## tetragonal (P42/nmc) ZrO2 with Ge on 12.5% of the cation sites, with the dopants clustered on neighbouring sites, stress-free, Zr28Ge4O64 cell
HSE results
remark: the same calculation in r2SCAN+rVV10 missed its lab check
⟨ε^S⟩, static relative permittivity: 37.7
minimum principal value of the static relative permittivity tensor at fixed strain: 19.2
intermediate principal value of the clamped static dielectric tensor: 43.1
largest principal static εr at constant strain: 50.8

## InP (space group F-43m), in tension along [110], other stresses relaxed
r²SCAN results
frequency of the softest non-translational phonon mode in a small supercell under 20% tensile strain (negative values denote imaginary modes): 1.48 THz

## wurtzite CdS (space group #186), La-for-Cd substitution (La_{Cd})
DD-RSH-CAM results
shortest La–S bond length, q = +1: 2.72 Å
La off-site displacement, q = +1: 0.49 Å

## reaction HF + Sn(OH)₃(OGa(OH)₂(H₂O)) → Ga(OH)₃(H₂O) + SnF(OH)₃ in aqueous solution, undissociated solutes at 1 mol L⁻¹ in pure water, no explicit solvent molecules
ωB97M-V/C-PCM//B3LYP-D4 results
remark: checked against only a few measurements
free energy of reaction ΔGr (T = 25 °C): -17.7 kJ mol⁻¹

## the reaction Rh(acac)(cod)(g) + 3/2 CH3CH(CH3)OH(g) → Rh(s) + 3/2 CH3C(CH3)O(g) + CH2CO(g) + 5 C2H4(g) + CO(g), acac: acetylacetonate, cod: 1,5-cyclooctadiene
ωB97M(2) with measured sublimation enthalpies results
remark: the same calculation in ωB97M-V missed its lab check
heat of reaction at 298 K (ΔH): 5.12 eV

## amorphous InGaZnO₄ (bare surface), etch step Cl2(g) → Cl (on 1 O) + Cl (on 1 Zn) (Cl2 breaking its Cl-Cl bond), 1.16 nm² surface cell
r2SCAN+rVV10 results
remark: one patch of a glass that a learned potential made
computed initial thin-slab band gap including surface states: 1.92 eV
computed band gap of the thin slab with adsorbed products, including surface states: 1.92 eV

## CH₃CH(CH₃)NCH* → CH₃C(CH₃)NCH* + H* on Ni/Si-terminated NiSi(111)
r2SCAN+rVV10//rev-vdW-DF2 results
remark: the same calculation in rev-vdW-DF2 missed its lab check
ETS − EIS, with the adsorbed reactant as initial state: 1.05 eV

## the reaction Cu(hfac)2* + O* → Cu(CF3C(O)CC(CF3)O)(hfac)* + OH* on Cu(111), hfac: hexafluoroacetylacetonate
harmonic transition-state theory on RPBE//rev-vdW-DF2 results
log10(kf/s⁻¹) at 200 °C, per site at unit coverages: -0.1
log10(kf/s⁻¹) at 300 °C, per site at unit coverages: 2.2
log10(kf/s⁻¹) at 400 °C, per site at unit coverages: 3.8
lg(k_rev/s⁻¹) at 300 °C, site-normalised, unit coverages: 5.3

## the reaction C6H6* → cyclo[CCHCHCHCHCH]* + H* on Mo/N-terminated β-Mo2N(001)
r2SCAN+rVV10//rev-vdW-DF2 results
remark: not checked against measurements
ΔrE for separately adsorbed species: 0.57 eV

## adsorbed HCl on Si-terminated TaSi₂(10-12)
rev-vdW-DF2 results
remark: this method missed its lab check
ΔE_ads (negative for stable adsorption): -0.24 eV

## N₂H₄/β-Si₃N₄(0001) with 6.0 OH and 6.0 NH per nm², 0.67 intact molecules per nm²
r2SCAN+rVV10 results
remark: not checked against measurements; the surface is metastable, as it has a lower form
binding energy to the surface (negative if bound): -0.90 eV

## gaseous O2, name: oxygen
PBE0-D3(BJ)//ωB97X-D3(BJ) results
remark: the singlet is spin-contaminated, so the true gap is probably about twice this
ΔE_elec(singlet − triplet): 0.45 eV